DFT results

ordered SnSi$_{1.5}$Ge$_{1.5}$C (I-4m2, No. 119), (100) slab, 7.5 Å thick film
functional: DFT-HSE06
remark: doubtful: the cells may differ in a second way, such as a distortion that only some of them made, so their differences needn't come from the stated change
work function: 4.9 eV

ScCu2O4 (I41/a)
functional: DFT-r2SCAN
density of states within about 0.4 eV of the Fermi level: 0.254 states/eV per atom
spin polarisation near the Fermi level: 89.51 %
largest spin moment on one atom: 0.340 μB